Calculated properties

[G0W0@ωB97X-D3(BJ)//ωB97X-D3(BJ)] gaseous SbCl2(OtBu), name: (tert-butoxo)dichloroantimony (remark: not checked against measurements): binding energy of occupied level 14 (counted from the highest, with levels of like energy grouped) = 17.4 eV, binding energy of occupied level 15 (counted from the highest, with levels of like energy grouped) = 19.5 eV, binding energy of occupied level 16 (counted from the highest, with levels of like energy grouped) = 22.6 eV, binding energy of occupied level 17 (counted from the highest, with levels of like energy grouped) = 24.5 eV, binding energy of occupied level 18 (counted from the highest, with levels of like energy grouped) = 25.1 eV, binding energy of occupied level 19 (counted from the highest, with levels of like energy grouped) = 25.3 eV
[G0W0@ωB97X-D3(BJ)//ωB97X-D3(BJ)] gaseous InMe2(NSi2H6), name: (disilylamido)dimethylindium (remark: not checked against measurements): binding energy of occupied level 14 (counted from the highest, with levels of like energy grouped) = 21.9 eV, binding energy of occupied level 15 (counted from the highest, with levels of like energy grouped) = 23.8 eV, binding energy of occupied level 16 (counted from the highest, with levels of like energy grouped) = 24.4 eV, binding energy of occupied level 17 (counted from the highest, with levels of like energy grouped) = 24.5 eV, binding energy of occupied level 18 (counted from the highest, with levels of like energy grouped) = 25.3 eV
[G0W0@ωB97X-D3(BJ)//ωB97X-D3(BJ)] gaseous SnCl3(NMe2), name: trichloro(dimethylamido)tin (remark: not checked against measurements): binding energy of occupied level 14 (counted from the highest, with levels of like energy grouped) = 20.8 eV, binding energy of occupied level 15 (counted from the highest, with levels of like energy grouped) = 23.5 eV, binding energy of occupied level 16 (counted from the highest, with levels of like energy grouped) = 25.0 eV, binding energy of occupied level 17 (counted from the highest, with levels of like energy grouped) = 25.7 eV, binding energy of occupied level 18 (counted from the highest, with levels of like energy grouped) = 28.1 eV